Simulation summary

AgBrCl in Cm, no. 8, sheet, 3 layers by HISS (remark: doubtful) → work function 7.02 eV
VPd2 in Immm, no. 71, (100) face, 6.7 Å film by HLE17 (remark: doubtful) → work function 4.56 eV